Calculated properties

formula & symmetry & system & functional & remark & result \\
\hline
MgAg$_2$SiO$_4$ & I-4 & at 6 GPa & SCAN & doubtful & hole conductivity effective mass (directional harmonic mean) 2.394 m_e \\
Lu$_2$CN$_2$O$_2$ & P6$_3$/mmc & - & r²SCAN & - & hole conductivity effective mass (directional harmonic mean) 2.428 m_e \\
Ga$_2$BaB$_2$S$_7$ & R32 & - & TM & doubtful & hole conductivity effective mass (directional harmonic mean) 4.621 m_e \\
C$_{28}$H$_{22}$O$_2$S$_4$ & P2$_1$/c & at 1 GPa & r2SCAN+D3(BJ) & - & hole conductivity effective mass (directional harmonic mean) 1.330 m_e \\
C$_6$H$_{10}$N$_4$O & P-1 & - & rVV10 & doubtful & hole conductivity effective mass (directional harmonic mean) 4.804 m_e \\
Mg$_2$PbSnSe$_2$Te$_2$ & P3m1 & -1% biaxial strain in the (0001) plane & TASK & - & hole conductivity effective mass (directional harmonic mean) 0.624 m_e; median energy of optical transitions 4.985 eV \\
C16H28N2O2Hg & C2 & - & rVV10 & - & hole conductivity effective mass (directional harmonic mean) 5.089 m_e \\
NaLi2Rh3S6 & R-3 & +0.8% uniaxial strain along [0001] & r²SCAN & - & hole conductivity effective mass (directional harmonic mean) 1.342 m_e; elastic strain energy 0.264 meV/atom; uniaxial tensile stress (negative in compression) 0.638 GPa \\
CrSr$_2$F$_6$ & Cmce & - & GGA-PBEsol & doubtful & hole conductivity effective mass (directional harmonic mean) 8.126 m_e \\
ScSeF & P6$_3$mc & - & GGA-PBEsol & - & hole conductivity effective mass (directional harmonic mean) 0.772 m_e; Hill-averaged shear modulus G$_H$ 37.65 GPa; Hill Young's modulus E$_H$ 98.26 GPa; C$_{11}$ 137.0 GPa; C$_{12}$ 59.97 GPa \\
InZnPSe & R3m & - & GGA-PBEsol & - & hole conductivity effective mass (directional harmonic mean) 0.163 m_e \\
Ga$_3$Sc$_2$YN$_6$ & Cm & on the lattice of YSc2In3N6 & r²SCAN & doubtful: a control may not isolate what it is meant to, or may not be quite as described & hole conductivity effective mass (directional harmonic mean) 0.724 m_e \\
AgLaCaSe$_3$ & P2$_1$/m & - & WC & - & hole conductivity effective mass (directional harmonic mean) 0.873 m_e \\
CuC2N3 & Cmcm & +3.6% shear strain between [001] and [100] & mTASK & doubtful & hole conductivity effective mass (directional harmonic mean) 1.331 m_e \\
B-ditantalum pentoxide & - & -1% biaxial strain in the (100) plane & GGA-PBEsol & - & hole conductivity effective mass (directional harmonic mean) 3.808 m_e; elastic strain energy 2.398 meV/atom; average in-plane stress (σ$_{xx}$ + σ$_{yy}$)/2 (tensile > 0) -2.846 GPa \\
NaAgGa2S4 & I-42m & - & GGA-PBEsol & doubtful & hole conductivity effective mass (directional harmonic mean) 0.996 m_e \\
CdPbSeTe & P-4m2 & - & LDA & - & hole conductivity effective mass (directional harmonic mean) 0.541 m_e \\
ZnHgPbSe$_3$ & P3m1 & - & GLLB-SC & - & hole conductivity effective mass (directional harmonic mean) 0.635 m_e \\
Y3AlO6 & R3 & at 6 GPa & GGA-PBEsol & doubtful & hole conductivity effective mass (directional harmonic mean) 2.074 m_e \\
NbCdZnN$_3$ & Cm & - & r²SCAN & - & hole conductivity effective mass (directional harmonic mean) 1.667 m_e; median energy of optical transitions 5.733 eV \\
double perovskite La$_2$MgGeO$_6$ & - & - & HSE06 & doubtful & hole conductivity effective mass (directional harmonic mean) 1.571 m_e \\
orthorhombic magnesium silicon nitride & Pna2$_1$ & -0.8% uniaxial strain along [001] & mBJ & - & hole conductivity effective mass (directional harmonic mean) 1.637 m_e \\
Ag$_3$AsS$_4$ (silver tetrathioarsenate) & Pmn2$_1$ & - & GGA-PBEsol & doubtful: the gap is so narrow that the bands may be inverted & hole conductivity effective mass (directional harmonic mean) 0.196 m_e \\
1T-HfSe2 & P-3m1 & +1.5% uniaxial strain along [0001] & r2SCAN+D3(BJ) & - & hole conductivity effective mass (directional harmonic mean) 0.273 m_e; elastic strain energy 0.494 meV/atom; uniaxial tensile stress (negative in compression) 0.486 GPa \\